crystal  symmetry  system  functional  result
Y3PSb2  P-3m1  -  MGGAC  electronic density of states near the Fermi level (within about 0.2 eV) 0.102 states/eV per atom
Ti3Co4Cu intermetallic  R-3m  -  r²SCAN  electronic density of states near the Fermi level (within about 0.2 eV) 0.729 states/eV per atom; Hill-averaged shear modulus GH 46.21 GPa; Young's modulus E in the Hill approximation 128.8 GPa; elastic stiffness coefficient c11 309.1 GPa; elastic stiffness coefficient c12 167.0 GPa; elastic stiffness coefficient c13 134.6 GPa
Pt3FePdNi3 intermetallic  P4mm  -  PBEsol  electronic density of states near the Fermi level (within about 0.2 eV) 1.274 states/eV per atom; spin polarization near EF -45.11 %; maximum local spin moment 2.913 Bohr magnetons
tetragonal Nb4N3  -  +6.75% shear strain between [001] and [100]  PBEsol  electronic density of states near the Fermi level (within about 0.2 eV) 0.373 states/eV per atom; ΔE vs. the undeformed cell 16.55 meV/atom; shear stress component 6.867 GPa
Ta  Pm-3n  -  r²SCAN  electronic density of states near the Fermi level (within about 0.2 eV) 0.753 states/eV per atom
Ir2NiCu2Al5 intermetallic  Cm  -1.5% biaxial strain in the (010) plane  PBEsol  electronic density of states near the Fermi level (within about 0.2 eV) 0.388 states/eV per atom; ΔE vs. the undeformed cell 6.235 meV/atom; average in-plane stress (tensile positive) -4.851 GPa
MoAu4 intermetallic  I4/mmm  -  PBEsol  electronic density of states near the Fermi level (within about 0.2 eV) 0.448 states/eV per atom
ordered W0.6Mo0.4  Fmmm  -  r²SCAN  electronic density of states near the Fermi level (within about 0.2 eV) 0.468 states/eV per atom
Rh5Ni2 intermetallic  I4/mmm  at 6 GPa  v2-sregTM  electronic density of states near the Fermi level (within about 0.2 eV) 1.423 states/eV per atom; spin polarization near EF -11.83 %; maximum local spin moment 0.460 Bohr magnetons
titanium palladium germanide TiPdGe  P-62m  +1% uniaxial strain along [1-100]  HSE06  electronic density of states near the Fermi level (within about 0.2 eV) 0.202 states/eV per atom; ΔE vs. the undeformed cell 0.791 meV/atom; axial stress under uniaxial loading (tensile positive) 1.675 GPa
cobalt germanide CoGe2  C2/m  on the lattice of RuGe2  SG4  electronic density of states near the Fermi level (within about 0.2 eV) 0.575 states/eV per atom
Pt2TaS3Se3  Cm  +3.6% biaxial strain in the (100) plane, other dimensions held  r²SCAN+D3(BJ)  electronic density of states near the Fermi level (within about 0.2 eV) 0.508 states/eV per atom; ΔE vs. the undeformed cell 20.80 meV/atom; average in-plane stress (tensile positive) 4.146 GPa
cerium iron silicide CeFeSi2  Cmcm  -  MGGAC  electronic density of states near the Fermi level (within about 0.2 eV) 1.161 states/eV per atom
strontium platinum germanide Sr2PtGe  R3m  -  optB88-vdW  electronic density of states near the Fermi level (within about 0.2 eV) 0.715 states/eV per atom
NiCo3Ti2SiGe3  P1  -  HSE06  electronic density of states near the Fermi level (within about 0.2 eV) 0.408 states/eV per atom
Pt8Cu intermetallic  I4/mmm  on the lattice of Rh8Cu  HSE12  electronic density of states near the Fermi level (within about 0.2 eV) 0.535 states/eV per atom
calcium palladium gallium germanide CaPdGa2Ge  I4mm  -  GAM  electronic density of states near the Fermi level (within about 0.2 eV) 0.268 states/eV per atom
Pt2Cu3 intermetallic  R-3m  -  HSE06  electronic density of states near the Fermi level (within about 0.2 eV) 0.324 states/eV per atom
barium iron iridium germanide Ba2FeIr4Ge3  P-4m2  -  v2-sregTM  electronic density of states near the Fermi level (within about 0.2 eV) 0.561 states/eV per atom; spin polarization near EF -30.96 %; maximum local spin moment 3.080 Bohr magnetons
TiNiZn5  P4/mmm  +2.4% biaxial strain in the (001) plane  revTPSS  electronic density of states near the Fermi level (within about 0.2 eV) 0.393 states/eV per atom
AgCu4NiSn2 intermetallic  Pm  -1% biaxial strain in the (010) plane  PBEsol  electronic density of states near the Fermi level (within about 0.2 eV) 0.377 states/eV per atom; ΔE vs. the undeformed cell 1.772 meV/atom; average in-plane stress (tensile positive) -1.745 GPa
ruthenium aluminum silicide Ru3Al2Si  Cmmm  +4.5% biaxial strain in the (100) plane  PBEsol  electronic density of states near the Fermi level (within about 0.2 eV) 0.636 states/eV per atom; ΔE vs. the undeformed cell 62.56 meV/atom; average in-plane stress (tensile positive) 16.11 GPa
Mg3Y3PtCu2 intermetallic  P-62m  -  MS2  electronic density of states near the Fermi level (within about 0.2 eV) 0.996 states/eV per atom
strontium hafnium iridium oxide Sr2HfIrO6  C2/m  -  r²SCAN+D3(BJ)  electronic density of states near the Fermi level (within about 0.2 eV) 0.347 states/eV per atom; spin polarization near EF -90.99 %; maximum local spin moment 0.519 Bohr magnetons